Computed values

Formula; Space group; Case; Theory; Remark; Result
amorphous-phase InGaZnO4; -; "In atom (neighbours O at 2.11, 2.12, 2.16, 2.18, 2.30 and 2.41 Å; nearest metal Ga at 3.00 Å; 2.46 Å from the defect) at interstitial H (charge +1; as a hydroxyl; nearest metals Zn at 2.3 Å, Zn at 2.5 Å, In at 2.5 Å, In at 2.6 Å and In at 2.8 Å)"; LAK ΔSCF on r²SCAN geometries; "not checked against measurements; a learned potential made the glass; without the cell's charged background, about 0.2 eV higher per unit of positive charge"; core-level In 3d binding-energy shift (relative to its element's mean in the defect-free film) -0.22 eV
bixbyite In2O3; No. 206; atom: In with 6 O at 2.13 to 2.23 Å; r²SCAN ΔSCF; such values missed their lab check; core-level In 3d binding-energy shift (relative to the mean over In's sites in the perfect crystal) 0.01 eV
amorphous In-Ga-Zn-O (In:Ga:Zn = 10:1:1); -; "In atom (neighbours O at 2.05, 2.05, 2.11, 2.28 and 2.31 Å; nearest metal Zn at 3.06 Å; 2.58 Å from the defect) at an O vacancy (charge +2; the missing O was bonded to 2 In and 1 Zn; nearest metals In at 2.1 Å, Zn at 2.2 Å, In at 2.6 Å, In at 3.3 Å and In at 3.4 Å)"; HSE06 ΔSCF on r²SCAN geometries; "not checked against measurements; a learned potential made the glass; without the cell's charged background, about 0.2 eV higher per unit of positive charge"; core-level In 3d binding-energy shift (relative to its element's mean in the defect-free film) 0.21 eV